Calculated properties

compound	symmetry	method	result
Ca2Pt2Ga	C2/c	r²SCAN	46 component of the elastic stiffness tensor in Voigt notation 3.5 GPa
calcium sulphite (CaSO3)	P21/c	r²SCAN	11 component of the elastic stiffness tensor in Voigt notation 84.0 GPa; 12 component of the elastic stiffness tensor in Voigt notation 40.0 GPa; 13 component of the elastic stiffness tensor in Voigt notation 43.2 GPa; 22 component of the elastic stiffness tensor in Voigt notation 169 GPa; 23 component of the elastic stiffness tensor in Voigt notation 43.7 GPa; 33 component of the elastic stiffness tensor in Voigt notation 161 GPa
ZnBeTe2	Pmn21	r²SCAN+rVV10	electron band mass 0.39 m_0
HfZrCoIr	F-43m	r²SCAN	formation energy from the elements -0.69 eV atom⁻¹
Mg8IrCu2	C2/m	r²SCAN	reflectivity at 450 nm 67 %; reflectivity at 550 nm 69 %; reflectivity at 633 nm 66 %; reflectivity at 650 nm 67 %
Gd3Si2S8Cl	C2/c	r²SCAN	net magnetization 0.00 μ_B/atom
Mg2MnCr3S8	R-3m	HSE	computed energy gap for one spin direction 2.97 eV
V10Ga6C	P-31m	r²SCAN	volume per atom 13.3 A^3/atom